We ran SevenNet-l3i5 (machine-learned potential) on NaLiBa2Nb4O12 (I4/mmm, #139) and found that its average volume per atom is 13.6 A^3/atom.